Simulation summary

Crystal & Symmetry & Functional & net magnetization [μB/atom] \\
\hline
Mn$_2$Au & Cmcm & LDA & 0.00 \\